First-principles data

## a 4-atom Nb cluster on bare β-Si3N4(0001), lowest form found, unreacted with the surface
rev-vdW-DF2 results
remark: the same calculation in r2SCAN+rVV10 missed its lab check; an atom lies within the surface; the program warned about an electronic state; a cluster fell apart in this method; the surface is metastable, as it has a lower form
binding energy per atom against free atoms (positive if bound): 7.22 eV